Simulation summary

According to r²SCAN-D4/SMD//B3LYP-D4 with 12 explicit outer waters, the deprotonation of [Cu(C5H7O2)(H2O)] to [Cu(C5H7O2)(OH)]⁻ and H⁺ in aqueous solution (ligand, in any protonation state: acetylacetonate) (remark: the same calculation in ωB97M-V/SMD missed its lab check; the method's mean absolute error on like measurements is 2.6 log units) has a −log₁₀ K_a (T = 25 °C) of 7.7.
At the LAK on r²SCAN geometries level, an In atom (bonded to 5 O; 3.14 Å from the defect) at an O vacancy holding one H (charge +1; as H on metal; the missing O was bonded to 1 In and 3 Zn; nearest metals In at 1.9 Å, Zn at 2.0 Å, Zn at 2.0 Å, Zn at 2.3 Å and Zn at 3.4 Å) in amorphous indium-zinc oxide (1:3 In:Zn) (remark: such values missed their lab check, which had only other elements; a learned potential made the glass; includes a lasting rearrangement of the glass) shows a C_Q(¹¹⁵In) of 293 MHz.
At the HSE06 level, an oxygen divacancy in theta-Al2O3 (in its lowest form at each charge) (remark: not checked against measurements) shows a formation energy relative to the unstrained crystal at -1.5% hydrostatic volume strain, defect charge 0 of -83 meV, a formation energy relative to the unstrained crystal at +1.5% hydrostatic volume strain, defect charge 0 of 67 meV, a strain-induced shift in formation energy under -2% in-plane biaxial strain on (001), charge state q = 0 of -264 meV, a strain-induced shift in formation energy under +2% in-plane biaxial strain on (001), charge state q = 0 of 193 meV, a ΔE_f (q = 0) at -1% strain under uniaxial stress along [100] of 23 meV and a ΔE_f (q = 0) at +1% strain under uniaxial stress along [100] of -35 meV.
According to PBE0-D3(BJ)//ωB97X-D3(BJ), the gas-phase dipolar dissociation e⁻ + AlCl3(NH3) → AlCl3⁻ + NH3⁺ + e⁻ (remark: not checked against measurements) has an E_th (thermochemical, 0 K) of 10.16 eV.
According to scalar-relativistic r²SCAN, an isolated pair of neutral Rh and Pt atoms (lowest electronic state found, positive if the Pt end is positive) has a dipole moment function μ(R) at R = 0.9 Å of -1.01 D, a dipole moment function μ(R) at R = 1 Å of -0.80 D, a dipole moment function μ(R) at R = 1.1 Å of -0.54 D, a dipole moment function μ(R) at R = 1.2 Å of -0.34 D, a dipole moment function μ(R) at R = 1.3 Å of -1.03 D and a dipole moment function μ(R) at R = 1.4 Å of 0.03 D.
According to HSE06, N on O's site in HfZrO4 (space group Pc) (polar orthorhombic phase, Hf and Zr in alternate (001) planes, charge 0, spin 1/2, on the O site with 2 Hf and 1 Zr at a mean 2.11 Å, about C1 symmetry, nucleus: O with 2 Zr at 2.13 to 2.26 Å and 2 Hf at 2.14 to 2.24 Å, 2.78 Å from the atom with the most spin) (remark: this charge is never the stable one) has a principal component of A(¹⁷O) with the smallest absolute value of -6.97 MHz, an intermediate-magnitude principal value of the ¹⁷O hyperfine tensor of -7.06 MHz, a largest-magnitude principal value of the ¹⁷O hyperfine tensor of -20.2 MHz and a core contribution to the ¹⁷O Fermi contact term of 3.31 MHz.
At the r2SCAN level, an O atom (bonded to 4 Zn; 3.29 Å from the defect) at an O vacancy holding one H (charge +1; as H on metal; the missing O was bonded to 1 In, 1 Ga and 1 Zn; nearest metals Ga at 1.8 Å, Zn at 2.0 Å, In at 2.5 Å, Zn at 3.3 Å and In at 3.8 Å) in amorphous In-Ga-Zn oxide (In:Ga:Zn = 5:1:6) (remark: such values missed their lab check; a learned potential made the glass) shows a ¹⁷O quadrupolar coupling constant C_Q of 2.39 MHz and an asymmetry parameter η of the electric field gradient tensor of 0.76.
According to transition-state theory on RPBE//r²SCAN+rVV10, the reaction SiH2* → SiH* + H* (decomposition of an adsorbed fragment; the group's H moves to a surface Ge atom that is bonded to its site) bridging neighbouring atoms of two dimers in one row (Si and Si) on otherwise clean Si0.5Ge0.5(001)-2×1, strained to the lattice of Si (−2.0%) (2.36 nm² cell) (remark: r2SCAN+rVV10 missed its lab check on barriers; one random arrangement of the alloy; the reference surface relaxed to a lower form) has a log₁₀ of the first-order rate constant for barrier crossing at 400 °C, in s⁻¹ of 4.8, a log₁₀ of the first-order rate constant for barrier crossing at 600 °C, in s⁻¹ of 6.7, a log₁₀ of the first-order rate constant for barrier crossing at 800 °C, in s⁻¹ of 7.9 and a log₁₀ of the first-order rate constant for barrier crossing at 1000 °C, in s⁻¹ of 8.7.